DFT results

crystal & space group & case & theory & remark & result \\
\hline
K2PbSSe & P21/m & (010) surface, 6.5 Å film & PBEsol & - & surface energy γ 0.2 J/m2 \\
Co$_4$PtNi & Pmm2, No. 25 & (110) surface plane, 6.2 Å slab & HSE06 & - & electronic density of states near the Fermi level (within about 0.2 eV) 0.284 states/eV per atom; spin polarisation in the vicinity of the Fermi level -14.46 %; largest local spin magnetic moment μ$_{spin}$ 2.250 Bohr magnetons \\
Pd$_2$AgCu$_3$ & P4/mmm, No. 123 & (101) surface plane, 8.5 Å slab & PBEsol & - & surface energy γ 1.8 J/m2 \\
TiSiO$_4$ & P$\bar{4}$2$_1$m, No. 113 & (100) surface plane, 8.7 Å slab & PBEsol & - & computed smallest valence-to-conduction band gap at the same k-point 2.131 eV \\
In$_2$Ga$_2$PSb$_3$ & P3m1, No. 156 & neutral vacancy on the P sublattice (V$_{\mathrm{P}}$), 32 atoms per supercell, pure elements as reference & r2SCAN+rVV10 & - & energy of formation 2.5 eV \\
Mn2Cu2N & P4/mmm & - & r2SCAN & - & cell volume per atom 12 A^3/atom \\
Sc4Ir2Pt & R-3m & (10-11) surface, 11.5 Å film & PBEsol & - & work function φ 3.0 eV \\
TiPt$_4$Au$_4$ & Cm, No. 8 & - & r2SCAN & - & cell volume per atom 16 A^3/atom \\
kesterite Cu2ZnGeS4 & I-4 & Rh substituting for Cu (site 1 of 2), 1 in 10 & LDA & doubtful: it includes the strain energy of another functional's geometry & substitutional energy 2.0 eV \\
Zr2TiSnS8 & P2/m & As substituting for S (site 2 of 4), 1 in 16 & HSE06+D3(BJ) & doubtful: it includes the strain energy of another functional's geometry & substitutional energy 3.2 eV \\
La$_8$P$_3$NS$_3$ & R$\bar{3}$m, No. 166 & Cl at the S position (Cl$_{\mathrm{S}}$), 1 of 6 replaced & r2SCAN+SOC & - & electronic density of states near the Fermi level (within about 0.4 eV) 0.601 states/eV per atom \\
In$_2$Al$_4$P$_5$As & P3m1, No. 156 & neutral antisite As on the P sublattice (As$_{\mathrm{P}}$) (site 4 of 5), 48 atoms per supercell, pure elements as reference & HSE06 & doubtful: it includes the strain energy of another functional's geometry & energy of formation 0.1 eV \\
Pb$_2$CdTe$_3$ & Immm, No. 71 & - & PET-OMat-S (machine-learned potential) & - & cell volume per atom 33 A^3/atom \\
BaCuAs & P63/mmc & neutral As-on-Cu antisite, 24-atom cell, from the pure elements & r2SCAN+SOC & doubtful: it includes the strain energy of another functional's geometry & energy of formation 0.0 eV \\
Hf$_2$CSi & P6$_3$/mmc, No. 194 & Ga at the Si position (Ga$_{\mathrm{Si}}$), 1 of 8 replaced & r2SCAN & - & electronic density of states near the Fermi level (within about 0.4 eV) 0.327 states/eV per atom \\
In$_2$GaAlTe$_4$ & C2, No. 5 & (100) surface plane, 17.6 Å slab & vdW-DF2 & - & ionization potential (IP) 5.3 eV \\